{"formula": "β-Si3N4(0001) surface with 6.0 NH2 and 6.0 NH groups per nm²", "case": "etch step (*N)2(*NH)Si(NH2) + HF(g) + NH3(g) → (*N)(*NH)SiF(NH2) + *NH + NH3(g) (HF breaking the Si-N back bond (to *N), with NH3 as the proton's relay), 1.50 nm² supercell", "xc": "r2SCAN+rVV10", "remark": "not checked against measurements", "energy of the separated products relative to the separated reactants [eV]": 0.55, "reaction energy from the separated reactants to the separated products, at the best site found [eV]": -0.41, "reaction energy from the separated reactants to the adsorbed products, before desorption [eV]": 0.24}
{"formula": "[Hf(C6H5O)(OH)5]²⁻ anion in water", "case": "octahedral, singlet, ligand bound by 1 phenolic O; ligand, in any protonation state: phenolate", "xc": "ωB97M-V/SMD//B3LYP-D4 with no outer waters", "HOMO energy [eV]": -7.992, "LUMO eigenvalue (state may have diffuse character) [eV]": 0.913, "gas-to-solution transfer energy (continuum solvent model) [kJ/mol]": -858.2, "electric dipole moment μ (centre-of-mass origin) [D]": 7.27}
{"formula": "amorphous SiO2 with 4.1 OH per nm²", "case": "reaction O-H* + O-As(NMe2)2* → (O)2As(NMe2)* + HNMe2 (later ligand exchange; following O-H* + As(NMe2)3 → O-As(NMe2)2* + HNMe2; the grafted As is bonded to one O of the surface), 1.45 nm² cell", "xc": "r2SCAN+rVV10", "remark": "one patch of a glass that a learned potential made; the saddle covers only part of the step", "transition-state shift in the cell's outward dipole with respect to the surface before the reaction step [e Å]": 0.36}
{"formula": "rhodium thermal ALD on Rh(100), metal precursor [RhCl(CO)2]2, co-reactant O2", "case": "doses: 10 Pa for 2 s then 100 Pa for 10 s, with 5 s purges", "xc": "a mean-field microkinetic model on r2SCAN+rVV10//rev-vdW-DF2 (worse than guessing on published processes)", "remark": "this model missed its lab check; the model has no sink for the precursor's carbon, so any that stays limits growth; no sign that the precursor is stable; saturation is unsure, as dense layers rebuild the surface", "top of the ALD temperature window over a 50 to 400 °C sweep [°C]": 300}
{"formula": "niobium diboride (NbB2)", "sg": "P6/mmm, no. 191", "case": "vacancy-assisted silver migration, Nb-site substitutional–vacancy pair, vacancy also on the Nb site", "xc": "optB86b-vdW on r2SCAN geometries", "remark": "the same calculation in r2SCAN missed its lab check; an upper bound", "activation energy of diffusion at a fixed vacancy concentration [eV]": 5.35}
{"formula": "N2H4* → NH2NH* + H* on Ir(100)", "xc": "harmonic transition-state theory on RPBE//rev-vdW-DF2", "log10 of the forward rate coefficient in s⁻¹ at 200 °C": 7.6, "log10 of the forward rate coefficient in s⁻¹ at 300 °C": 8.6, "log10 of the forward rate coefficient in s⁻¹ at 400 °C": 9.3, "log10 k_b (s⁻¹ per site, unit coverages) at 300 °C": 5.4, "log10 of the fraction of gas-phase collisions with the surface that lead to reaction at 300 °C": -0.6}
{"formula": "amorphous In-Ga-Zn oxide (In:Ga:Zn = 3:1:1)", "case": "O atom (bonded to 2 In and 1 Ga; 3.24 Å from the defect) at an O vacancy (charge +2; the missing O was bonded to 4 In; nearest metals In at 2.2 Å, In at 2.4 Å, In at 2.5 Å, In at 2.8 Å and Zn at 3.3 Å)", "xc": "DFT (r2SCAN)", "remark": "such values missed their lab check; a learned potential made the glass; includes a lasting rearrangement of the glass", "nuclear quadrupole coupling constant C_Q of ¹⁷O [MHz]": 3.63, "quadrupolar asymmetry parameter η_Q": 0.55}
{"formula": "hexagonal lanthanum sesquioxide", "sg": "P-3m1, no. 164", "case": "fluorine–vacancy defect pair (F_O–V_O), charge -1, spin 1, on the O site with 6 La at a mean 2.73 Å and the O site with 4 La at a mean 2.39 Å, about Cs symmetry, nucleus: La with 6 O at 2.41 to 3.04 Å, with the most spin", "xc": "PBEsol on HSE06 geometries", "remark": "hardly checked against measurements for such a metal; the orbital term is left out, and may be large; the isotropic part lacks core polarization", "¹³⁹La Fermi contact hyperfine coupling [MHz]": 123, "lanthanum-139 axial hyperfine parameter b (with A∥ = a + 2b) [MHz]": 5.81}